1. GaNbO$_3$ [P2$_1$/c]: r2SCAN energy of formation -2.4 eV/atom
2. Ag5SbPON [P21]: r2SCAN+rVV10 energy of formation -0.4 eV/atom
3. B$_4$Sc$_3$Si [P$\bar{6}$m2]: r2SCAN energy of formation -0.8 eV/atom
4. N$_4$Si$_3$ [R$\bar{3}$]: r2SCAN energy of formation -1.2 eV/atom; vs experiment: N4Si3 (β, P63): formation enthalpy = -827.8 kJ/mol, or -1.226 eV/atom